At the r2SCAN meta-GGA level, a (112)-oriented surface of MgY3ONSe3 (space group No. 11) (remark: on (112), next to N and Y) shows a barrier to splitting gaseous H2 in r2SCAN of 0.04 eV, a barrier to splitting adsorbed H2 in r2SCAN of 0.20 eV, a transition-state energy for splitting H2 in r2SCAN of 0.04 eV and an energy of H2's fragments side by side in r2SCAN of -0.64 eV.